Computed values

RP Ba2ZrO4 (relaxed to zero stress) was studied in DFT-LDA (remark: not checked against measurements), where its energy relative to 1 perovskite BaZrO3 + 1 rock-salt BaO equals -160.7 meV per formula unit.
Within HSE06 ΔSCF on r2SCAN geometries, an In atom (with a share of the trapped electrons; neighbours O at 2.06, 2.10, 2.24 and 2.60 Å; nearest metal In at 2.78 Å; 4.71 Å from the defect) at interstitial H (charge -1; as a hydroxyl; nearest metals Zn at 2.3 Å, Zn at 2.6 Å, In at 2.9 Å, In at 3.0 Å and In at 3.3 Å) in amorphous InGaZnO4 with a low mass density of 5.24 g cm⁻³ (remark: not checked against measurements; a learned potential made the glass; metals trap two of the electrons, and in HSE06 such forms are almost never as stable as charge +1; without the cell's charged background, about 0.2 eV higher per unit of positive charge) is found to have an In 3d core-level shift (CLS) from the mean In binding energy in the pristine film of 0.40 eV.
The ligand transfer F* + SiCl2(CH3)2 → Cl* + SiFCl(CH3)2, which hands Cl to a top Y atom (originally bonded to 8 F) on YF3(010) surface (periodic surface cell, 1.66 nm² in area) was studied in r2SCAN+rVV10, where its ΔZPE of adsorption before reaction equals 0.02 eV and its reaction ZPE change, ΔZPE_rxn (separated products minus separated reactants) equals 0.01 eV.
the reaction Al(N(CH3)2)(CH3)2* → Al(N(CH3)2)(CH3)* + CH3* on Mo(321) was studied in RPBE//rev-vdW-DF2 (remark: this method puts whole depositions too far uphill), where its ΔE of reaction with adsorbates at infinite separation equals -0.67 eV.
Within RPBE//rev-vdW-DF2, CH3CCHCCH2(ads) → CH3CCHCCH(ads) + H(ads) on Si-terminated NiSi2(111) is found to have an E_TS − E_IS, with the adsorbed reactant as initial state of 1.39 eV.
Within detailed balance with unit sticking on r2SCAN+rVV10//rev-vdW-DF2, Co(iPr-dad)2 adsorbed on Al/Co-terminated CoAl(110) (iPr-dad: 1,4-diisopropyl-1,4-diazabutadiene) (remark: the same calculation in rev-vdW-DF2 missed its lab check on binding energies; the energy of spin polarization is rev-vdW-DF2's; the slab's lower magnetic state isn't used) is found to have a log₁₀ of the desorption rate coefficient in s⁻¹ at 200 °C of 1.0, a log₁₀ of the desorption rate coefficient in s⁻¹ at 300 °C of 4.8 and a log₁₀ of the desorption rate coefficient in s⁻¹ at 400 °C of 7.5.
Within DFT (PBEsol), Pd lattice-matched in-plane to an V(100) substrate (remark: the same calculation in r2SCAN+rVV10 missed its lab check on wetting) is found to have a film growth energy per atom for ML 1 with unstrained bulk metal as the reference (negative sign = wetting) of -1.16 eV, an energy per atom to add ML 2, referenced to strain-free bulk metal of 0.08 eV, an energy per atom to add ML 3, referenced to strain-free bulk metal of 0.13 eV, a first-monolayer wetting energy per unit area relative to the bulk metal (negative = wetting) of -2.12 J m-2, an E_b(1 ML) = (E_slab + N E_atom − E_ML/slab)/N of 5.60 eV and an energy of the substrate-capped first monolayer relative to the uncapped overlayer, per film atom of 1.16 eV.
Within r2SCAN meta-GGA, the Σ33 (441)[1-10] symmetric tilt grain boundary in rock-salt TiN (remark: not checked against measurements) is found to have a separation energy of 3.75 J m-2.
the OH⁻ + Pb(OH)3 fragmentation channel in DEA to gaseous Pb(OH)4 was studied in r2SCAN-D4//ωB97X-D3(BJ) (remark: not checked against measurements), where its thermochemical threshold E_th(0 K) equals 0.63 eV.
Within rev-vdW-DF2//r2SCAN+rVV10, the removal of one surface atom as H2O(g) on α-quartz SiO2(0001) with 9.7 geminal silanols per nm², after adsorbing 1.4 HCl per nm² (1.44 nm² cell) (remark: not checked against measurements; an upper bound) is found to have an energy required for removal at the least strongly held site found, any ligands being taken from the surface of 0.83 eV.
A C atom (in C4H12N2Sn; bonded to 3 H and N; one of 4 alike) of reacted Sn(NMe2)4 (split into C4H12Cl2N2Sn (with Cl2 from the slab, with no bond to the surface) and 2 × C2H6N (on Si)) on Cl/Si(100)-(2×1) (1 ML, one Cl per dimer atom) (surface concentration Γ = 0.85 nm⁻²) was studied in r2SCAN+rVV10 (remark: other products may be lower), where its minimum C–H bond length equals 1.09 Å, its maximum C–H bond length equals 1.10 Å, its C–N bond length equals 1.45 Å and its height h above the top non-H atom of the adsorbate-free slab equals 3.6 Å.
1/3[-1-123](11-22) slip in GaN in P6_3mc (interlayer distance across the slip plane: 1.02 Å) was studied in LDA on r2SCAN geometries (remark: not checked against measurements), where its unstable stacking energy, atoms relaxed laterally as well as along the fault normal equals 3344 mJ/m².
Within r2SCAN-D4/SMD//B3LYP-D4 with no outer waters, the aqueous conversion of [Co(C2H4NO2)(H2O)4]⁺ (octahedral, quartet, ligand bound by 1 O on N and 1 carbonyl O, protonated at amide N) to [Co(C2H4NO2)(H2O)3]⁺ (trigonal bipyramidal, quartet, ligand bound by 1 O on N and 1 carbonyl O, protonated at amide N) (balanced by liquid water; ligand, in any protonation state: acetohydroxamate) (remark: not checked against measurements) is found to have a standard Gibbs free energy change at 25 °C of 12.1 kJ/mol.
Within harmonic transition-state theory on r2SCAN+rVV10//rev-vdW-DF2, bond scission in SiI3OH* yielding SiI2OH* + I* on hexagonal MoSi2(10-11) terminated by Si atoms (remark: the same calculation in rev-vdW-DF2 missed its lab check on barriers; the surface itself rearranges) is found to have a log10 of the reverse reaction rate per site in s⁻¹ at unit coverages and 300 °C of -7.9.
Within r2SCAN-D4/SMD//B3LYP-D4 with no outer waters, the aqueous conversion of [Ru(C2H3O2)2(H2O)4]⁺ (octahedral, doublet, ligand bound by 2 carboxyl O) to [Ru(C2H3O2)2(H2O)3]⁺ (octahedral, doublet, ligand bound by 3 carboxyl O) (balanced by liquid water; ligand, in any protonation state: acetate) (remark: not checked against measurements) is found to have a standard Gibbs free energy change at 25 °C of 11.2 kJ/mol.
the aqueous cleavage of the Si-O bond of Si(CH3)3-OSiH3 (a cluster model of a low-k organosilicate) by acetic acid (explicit solvation by 3 further H2O, 1 mol dm⁻³ etchant, by an associative mechanism) was studied in ωB97M-V/SMD//B3LYP-D4 (remark: this method missed its lab check), where its contribution of the gas-phase electronic energy to Δ‡G at T = 25 °C equals 89.9 kJ/mol, its continuum solvation component of the Gibbs free energy barrier at 25 °C equals -36.5 kJ/mol, its zero-point energy contribution to the Gibbs free energy of activation at 25 °C equals 7.0 kJ/mol, its ΔH‡_thermal (25 °C, excl. ZPE) equals -1.3 kJ/mol and its −TΔS contribution to ΔG‡ at 25 °C equals 56.2 kJ/mol.